r2SCAN run on Ta4InTe4Se4 in F-43m, (001) surface, 11.0 Å film finished: surface energy = 0.20 J/m²
r2SCAN run on (1 1 0)-oriented CsCl-type YIr surface, d_slab = 19.1 Å finished: surface energy = 1.64 J/m²
SevenNet-l3i5 (machine-learned potential) run on (11-20)-oriented PtCoOSe surface in R3m, d_slab = 4.7 Å finished: surface energy = 0.35 J/m²
PBE+D3(BJ) run on (11-20)-oriented InAlNSb surface in R3m, d_slab = 3.9 Å (remark: doubtful: it includes the strain energy of another functional's geometry) finished: surface energy = 0.45 J/m²
LDA run on MgCdTe2 in P3m1, (11-20) surface, 6.9 Å film (remark: doubtful: it includes the strain energy of another functional's geometry) finished: surface energy = 0.37 J/m²
PET-OMAD-S (machine-learned potential) run on (0 0 1)-oriented pseudobrookite-type MgTi2O5 surface, d_slab = 15.2 Å finished: surface energy = 1.28 J/m²
AM05 run on (10-10)-oriented MgZn2-type YRe2 surface, d_slab = 14.1 Å (remark: doubtful: it includes the strain energy of another functional's geometry) finished: surface energy = 2.45 J/m²
LDA run on (1 1 0)-oriented NiCu3 surface in Pmmm, d_slab = 8.2 Å (remark: doubtful: it includes the strain energy of another functional's geometry) finished: surface energy = 2.00 J/m²
SevenNet-l3i5 (machine-learned potential) run on (1 1 0)-oriented tetragonal SiS2 surface, d_slab = 8.0 Å finished: surface energy = 0.48 J/m²
PBE+D3 run on BaCa2F6 in Immm, (010) surface, 8.7 Å film (remark: doubtful: it includes the strain energy of another functional's geometry) finished: surface energy = 0.99 J/m²
PET-OMat-S (machine-learned potential) run on TiHfCN in P4/mmm, (110) surface, 11.1 Å film finished: surface energy = 1.31 J/m²
PBEsol run on (0 1 0)-oriented ordered TaW0.5Mo0.5Si4 surface in Cmm2, d_slab = 12.0 Å finished: surface energy = 2.42 J/m²
MEAM (force field) run on (0001)-oriented α-Ti surface, d_slab = 18.3 Å finished: surface energy = 2.14 J/m² [experiment: Ti (P63/mmc): mean surface energy = 1.7 J/m²]
PBE run on (1 0 0)-oriented orthorhombic SrSnO3 surface in Pnma, d_slab = 11.6 Å finished: surface energy = 1.09 J/m²
PBEsol run on CuSe2 in Pnnm, (010) surface, 12.5 Å film (remark: doubtful: it includes the strain energy of another functional's geometry) finished: surface energy = 0.35 J/m²
PBEsol run on (1 1 0)-oriented RhCoAl2 surface in P4/mmm, d_slab = 6.2 Å (remark: doubtful: it includes the strain energy of another functional's geometry) finished: surface energy = 2.34 J/m²
PBEsol run on tetragonal CsO2 in I4/mmm, (001) surface, 14.3 Å film finished: surface energy = 0.11 J/m²
PBE run on (1 1 0)-oriented NbP surface in I4_1md, d_slab = 7.1 Å finished: surface energy = 2.18 J/m²
PET-OMAD-S (machine-learned potential) run on (11-20)-oriented ordered SnS0.5Te0.5 surface in R-3m, d_slab = 4.3 Å finished: surface energy = 0.22 J/m²
r2SCAN run on (0 0 1)-oriented rock salt MgS surface, d_slab = 10.4 Å (remark: doubtful: it includes the strain energy of another functional's geometry) finished: surface energy = 0.49 J/m²
PBE run on Li3Sb in Fm-3m, (110) surface, 18.5 Å film finished: surface energy = 0.53 J/m²
PBE run on (1 1 0)-oriented TaRu2Al surface in P4/mmm, d_slab = 4.4 Å finished: surface energy = 2.34 J/m²
PBE run on galena (PbS) in Fm-3m, (0 0 1) facet, d_slab = 5.9 Å (remark: doubtful: it includes the strain energy of another functional's geometry) finished: surface energy = 0.13 J/m²
PET-OMAD-S (machine-learned potential) run on yuanjiangite (AuSn), (11-20) facet, d_slab = 6.5 Å finished: surface energy = 0.77 J/m²
SevenNet-0 (machine-learned potential) run on (1 0 0)-oriented Co2NiAl surface in I4/mmm, d_slab = 3.6 Å finished: surface energy = 2.14 J/m²
PET-MAD-S 1.6 (machine-learned potential) run on (0001)-oriented Mn3Ir surface in P6_3/mmc, d_slab = 7.9 Å finished: surface energy = 2.83 J/m²
PW91 run on (0 1 0)-oriented ordered W0.5Mo0.5Ge0.5Si1.5 surface in Amm2, d_slab = 4.6 Å (remark: doubtful: it includes the strain energy of another functional's geometry) finished: surface energy = 1.89 J/m²
PBE run on (11-20)-oriented rhombohedral NaNbO3 surface in R3c, d_slab = 5.5 Å (remark: doubtful: it includes the strain energy of another functional's geometry) finished: surface energy = 0.68 J/m²
PBE run on (0 0 1)-oriented rock salt LiF surface, d_slab = 16.0 Å (remark: doubtful: it includes the strain energy of another functional's geometry) finished: surface energy = 0.25 J/m² [experiment: LiF (Fm-3m): surface energy = 0.34 J/m² (experimental)]
r2SCAN run on (0001)-oriented ScCd3 surface in P6_3/mmc, d_slab = 4.8 Å finished: surface energy = 0.86 J/m²
PBE run on (11-20)-oriented WSiC2 surface in R3m, d_slab = 4.7 Å finished: surface energy = 1.90 J/m²
PBEsol run on (1 0 1)-oriented RbFe2As2 surface in I4/mmm, d_slab = 3.6 Å finished: surface energy = 0.96 J/m²